Simulation summary

crystal & symmetry & functional & result \\
\hline
Ag2O(SeO4) & Pnnm, #58 & r²SCAN shifted to the HSE06 gap & refractive index at 589 nm (along a) 0.09; refractive index at 589 nm (along b) 1.40; refractive index at 589 nm (along c) 3.79 \\
Ra2ZnBi2 & Ibam, #72 & r²SCAN shifted to the HSE06 gap with spin–orbit coupling & refractive index at 589 nm (along a) 3.49; refractive index at 589 nm (along b) 3.17; refractive index at 589 nm (along c) 3.79 \\
GaGeV8S16 & P-4m2 & r²SCAN shifted to the HSE06 gap & refractive index at 589 nm (across c) 3.48; refractive index at 589 nm (along c) 3.01 \\
C14H11NO2S & P-1, #2 & r²SCAN+rVV10 shifted to the HSE06 gap & refractive index at 589 nm (at 46° from c) 1.76; refractive index at 589 nm (at 46° from a) 1.78; refractive index at 589 nm (another way at 46° from a) 1.99 \\
SrHfTeO6 & P-31c, #163 & r²SCAN shifted to the HSE06 gap & refractive index at 589 nm (across c) 1.87; refractive index at 589 nm (along c) 1.78 \\
K2Ag2ZrSe4 & C222, #21 & r²SCAN+rVV10 shifted to the HSE06 gap & refractive index at 589 nm (along a) 2.52; refractive index at 589 nm (along b) 2.54; refractive index at 589 nm (along c) 2.50 \\
SrFe2OS2 & Pmmn, #59 & r²SCAN shifted to the HSE06 gap & refractive index at 589 nm (along a) 2.90; refractive index at 589 nm (along b) 2.51; refractive index at 589 nm (along c) 2.72 \\
holmium orthovanadate & I4_1/amd, #141 & r²SCAN shifted to the HSE06 gap & refractive index at 589 nm (across c) 2.02; refractive index at 589 nm (along c) 2.21 \\
TlSr2YCl8 & P2/m & r²SCAN+rVV10 shifted to the HSE06 gap & refractive index at 589 nm (at 39° from c) 1.74; refractive index at 589 nm (at 40° from a) 1.75; refractive index at 589 nm (along b) 1.78 \\
niobium tetrachloride & C2/m, #12 & r²SCAN+rVV10 shifted to the HSE06 gap & refractive index at 589 nm (nearly perpendicular to the bc plane) 2.07; refractive index at 589 nm (at 5° from c) 2.52; refractive index at 589 nm (along b) 2.62 \\
Li4VN3 & Ibca, #73 & r²SCAN shifted to the HSE06 gap & refractive index at 589 nm (along a) 2.47; refractive index at 589 nm (along b) 2.49; refractive index at 589 nm (along c) 2.61 \\
Li8Mn2Fe2O11 & P1, #1 & r²SCAN+U shifted to the HSE06 gap & refractive index at 589 nm (at 25° from a) 2.08; refractive index at 589 nm (at 12° from b) 2.22; refractive index at 589 nm (at 40° from c) 2.26 \\